Calculated properties

LDA against the same mixture relaxed again run on SbTeSe4 (P2/m), compare: mixture finished: E(compound) − E(competing-phase mixture) in DFT-LDA = 31 meV atom⁻¹
LDA against the same mixture relaxed again run on yttrium silicide (Y4Si3) (I-43d), compare: mixture finished: E(compound) − E(competing-phase mixture) in DFT-LDA = 45 meV atom⁻¹
LDA against the same mixture relaxed again run on gold titanium nitride (AuTi5N4) (R-3m), compare: mixture finished: E(compound) − E(competing-phase mixture) in DFT-LDA = 32 meV atom⁻¹
LDA against the same mixture relaxed again run on C54 TiGe2 (Fddd), compare: mixture finished: E(compound) − E(competing-phase mixture) in DFT-LDA = -54 meV atom⁻¹
LDA against the same mixture relaxed again run on C49 HfSi2 (Cmcm), compare: mixture finished: E(compound) − E(competing-phase mixture) in DFT-LDA = -66 meV atom⁻¹
LDA against the same mixture relaxed again run on Y5SnTe5 (C2/m), compare: mixture finished: E(compound) − E(competing-phase mixture) in DFT-LDA = -14 meV atom⁻¹
LDA against the same mixture relaxed again run on Zr3GeN (Cmcm), compare: mixture finished: E(compound) − E(competing-phase mixture) in DFT-LDA = -47 meV atom⁻¹
LDA against the same mixture relaxed again run on ScNi2Al (Fm-3m), compare: mixture finished: E(compound) − E(competing-phase mixture) in DFT-LDA = -10 meV atom⁻¹
LDA against the same mixture relaxed again run on lanthanum cobalt antimonide (LaCoSb2) (P4/nmm), compare: mixture finished: E(compound) − E(competing-phase mixture) in DFT-LDA = 11 meV atom⁻¹
LDA against the same mixture relaxed again run on hafnium tantalum nitride (HfTa2N) (P4/nmm), compare: mixture finished: E(compound) − E(competing-phase mixture) in DFT-LDA = 39 meV atom⁻¹
LDA against the same mixture relaxed again run on yttrium germanide (Y4Ge3) (I-43d), compare: mixture finished: E(compound) − E(competing-phase mixture) in DFT-LDA = -13 meV atom⁻¹